Computed values

Crystal  Symmetry  Case  Functional  Remark  Result
bare (110)-oriented RuAl surface  -  ordered monolayer of the thiol C6H6S (R-SH → RS* + ½ H2, R = phenyl)  r2SCAN+rVV10 on rev-vdW-DF2 geometries  this kind of calculation missed its lab check; r2SCAN+rVV10's magnetism here may be an artefact; at one density or more, a ring has leant over, and binds through its carbons  energetically most favourable coverage on a per-molecule basis, of 3.19 and 3.99 3.19 molecules/nm²
wurtzite ZnO:Sc with 8.33% cation-site substitution and 4.17% of cation sites vacant for charge compensation  -  cell and ions relaxed to zero stress, one Zn₄₂Sc₄O₄₈ SQS cell, single ferroelectric domain  HSE06  the same calculation in r2SCAN+rVV10 missed its lab check  piezoelectric strain coefficient d31 -14.2 pm/V; piezoelectric strain coefficient d15 -8.5 pm/V
silicon  -  Te(Si)-Bi(Si) complex, spin magnetic moments of 0 and 1 μB in charge states +3 and +2, respectively  HSE06  one charge is never the lowest (negative U); the pair isn't bound at some charges; such barriers missed their lab check, and real ones can be far lower  classical barrier for hole capture at charge state +2 (configuration-coordinate diagram) 0.00 eV; hole capture barrier from Marcus theory (initial charge state +2) 0.00 eV
interstitial H near the interfaces of the Hf₀.₅Zr₀.₅O₂/SiO₂ stack on Si(001)  -  interface 2, first SiO₂/Hf₀.₅Zr₀.₅O₂ contact, site 0.6 Å inside a-SiO₂, coordinated by 1 O at q = +1, by 1 Hf at q = -1  HSE06  one site in one model  total spin moment in charge state +1 0.00 μB; shortest bond length of the H atom, to O, charge state +1 0.971 Å; intrinsic atomic orbital (IAO) partial charge of H in charge state +1 0.41 e
interstitial H near the Ge(110)/GeO₂ interface  -  1.8 Å into the amorphous GeO2 from interface 2, bonded to 1 O at charge +1, bonded to 1 O at charge -1, Fermi level at the VBM of Ge, against H2 molecules  HSE06  one site in one model; its depth differs with its charge; not checked against measurements  defect formation energy in charge state +1 -0.21 eV
rhombohedral bismuth selenide  R3̄m, rhombohedral  Sn(Bi) defect  G0W0@r2SCAN + r2SCAN+rVV10 relaxation energies  spin-orbit coupling matters here, and is left out; not converged with the cell's size; not checked against measurements  transition level (+1/-1) above E_v 0.42 eV
reaction AlH2(N(CH3)3)* → AlH(N(CH3)3)* + H* on Al-terminated D023-ZrAl3(110)  -  -  rev-vdW-DF2  this method puts whole depositions too far uphill  reaction energy relative to isolated adsorbed species, without coadsorbate interactions 0.16 eV
Al₀.₇₅Sc₀.₂₅N in the flat-layer P6_3/mmc-type hexagonal structure (planarity imposed), cation sites 6.25% occupied by Hf and 2.08% vacant for charge neutrality  -  in-plane cell vectors of the wurtzite phase's (0001) plane scaled by 0% biaxial strain, one special quasi-random Al₃₂Sc₁₂Hf₃N₄₈ cell  r²SCAN  the same calculation in HSE06 missed its lab check  theoretical energy band gap (counting any defect levels) 1.99 eV